Computed values

trigonal GeSi₂ (space group P3m1, No. 156) was studied in DFT-PBE, where its enthalpy of formation equals 0.03 eV per atom. Within HSE06@PBE, a two-dimensional crystal of 4H-SnS₂ (1L) is found to have an ionization energy of 7.32 eV. Experiment gives SnS2 (P-3m1) an ionisation energy of 6.44 eV (single crystal, 300 K, slight surface contamination, possible band bending, XPS). Neutral V_N in trigonal In₃NPAs (space group P3m1, No. 156) (supercell of 24 atoms) was studied in DFT-r2SCAN, where its electronic DOS in a window of about ±0.4 eV centered on the Fermi energy equals 0.167 states/eV per atom. Neutral V_Pt in rhombohedral PtTe (space group R3̄m, No. 166) (Pt-rich limit, 28-atom supercell) was studied in DFT-PBE (remark: doubtful: it includes the strain energy of another functional's geometry), where its E_form equals 1.36 eV. A neutral S vacancy in a sheet of Ga6Te3SeS2 (36-atom cell) was studied in PW91 (remark: doubtful), where its conduction band minimum below the vacuum level equals 4.71 eV. Within DFT-PBE, Zr2Ag (space group I4/mmm) is found to have an electronic DOS in a window of about ±0.2 eV centered on the Fermi energy of 0.639 states/eV per atom and a mean carrier speed at the Fermi energy of 4.211 10⁵ m/s. monoclinic ordered Sn₀.₅Ge₀.₅Se (space group P2₁/m, No. 11) was studied in DFT (LDA), where its enthalpy of formation equals -0.28 eV per atom. Within DFT-PBEsol, the (001) surface of ScB12 (space group Fm-3m) (11.1 Å film) is found to have a surface energy of 3.97 J/m^2.